Li2SbNbO6(11-20) slab in #148, film thickness 10.3 Å
functional: DFT (PBEsol)
calculated band gap: 2.26 eV

Hf2NbZr3Zn6 in Cmm2
functional: PBE+SOC
calculated band gap: 0.00 eV

Mo4SeS3Te4, sheet
functional: PBE0@PBE
calculated band gap: 2.44 eV

Sb2SSeTe in R3m
functional: hybrid DFT (HSE06)
calculated band gap: 0.71 eV